{"formula": "PbFAt", "case": "nanosheet", "xc": "DFT-r2SCAN", "ionization potential (IP) [eV]": 6.19}
{"formula": "LaHfSbO₆", "sg": "P312, No. 149", "case": "(112̄0) slab, 10.8 Å slab", "xc": "DFT-r2SCAN", "ionization potential (IP) [eV]": 7.06}
{"formula": "Ba₄SiCl₄", "sg": "C2/m, No. 12", "case": "(010) slab, 9.3 Å slab", "xc": "DFT-PBEsol", "ionization potential (IP) [eV]": 2.43}
{"formula": "CuC4N2H4Cl2", "sg": "C2/m", "case": "sheet, 2 layers", "xc": "r2SCAN+D3(BJ)-ATM", "ionization potential (IP) [eV]": 5.88}
{"formula": "orthorhombic BaSiO₃", "case": "(001) slab, 18.7 Å slab", "xc": "DFT-r2SCAN", "ionization potential (IP) [eV]": 5.17}
{"formula": "SbSeO", "case": "nanosheet", "xc": "mBEEF", "ionization potential (IP) [eV]": 5.33}
{"formula": "KHBr2", "sg": "I4/mcm", "case": "(100) surface, 3.6 Å film", "xc": "TASK", "ionization potential (IP) [eV]": 7.15}
{"formula": "Li₆UO₆", "sg": "R3̄m, No. 166", "case": "(101̄1) slab, 15.5 Å slab", "xc": "TASK", "ionization potential (IP) [eV]": 4.67}